Calculated properties

r²SCAN run on Bi6 Hf1 O16 P2 (space group C2) (remark: signs depend on the cell's orientation) finished: electronic contribution to the electro-optic coefficient r43 = 0.15 pm/V, electronic contribution to the electro-optic coefficient r32 = 0.15 pm/V, electronic contribution to the electro-optic coefficient r61 = 0.05 pm/V, electronic contribution to the electro-optic coefficient r22 = 0.28 pm/V, electronic contribution to the electro-optic coefficient r52 = -0.01 pm/V, electronic contribution to the electro-optic coefficient r41 = 0.00 pm/V
HSE06 + spin-orbit coupling run on Bi2 Mg1 Se4 (space group R-3m) finished: σ_a/τ (undoped, 300 K) = 4.2e-05 ×10¹⁸ per Ω m s, σ_a/τ (undoped, 600 K) = 0.018 ×10¹⁸ per Ω m s, σ_a/τ (undoped, 900 K) = 0.17 ×10¹⁸ per Ω m s, intrinsic electrical conductivity in the c direction divided by the relaxation time at room temperature = 2.2e-05 ×10¹⁸ per Ω m s, intrinsic electrical conductivity in the c direction divided by the relaxation time at 600 K = 0.0079 ×10¹⁸ per Ω m s, intrinsic electrical conductivity in the c direction divided by the relaxation time at 900 K = 0.064 ×10¹⁸ per Ω m s
r2SCAN + spin-orbit coupling run on Ag1 S4 Sb1 Sn1 (space group Imma) (remark: The undoped crystal's own electrons and holes change the coefficient by 10 μV/K or more up to 10²⁰ per cm³ at 300 K, up to 10²⁰ at 600 K and up to 10²¹ at 900 K, and the second set's often at heavier doping and lower temperature too. Those values, of which some even have their sign reversed, hang on the gap, and on giving electrons and holes the same relaxation time. r2SCAN usually makes a gap too narrow. HSE06 gives these bands a gap of 0.43 eV) finished: intrinsic c-axis thermopower at room temperature = 38 uV/K, intrinsic c-axis thermopower at 600 K = -26 uV/K, intrinsic c-axis thermopower at 900 K = -46 uV/K
r²SCAN run on phenacite-type germanium nitride finished: F_vib(50 K) = 88 meV/atom, F_vib(100 K) = 88 meV/atom, F_vib(200 K) = 81 meV/atom, F_vib(298 K) = 69 meV/atom, F_vib(600 K) = -1 meV/atom, F_vib(1000 K) = -145 meV/atom